First-principles data

compound  symmetry  method  largest spin moment on one atom [μB]
Rb2TlVO4  P21/m  PBE+U  0.000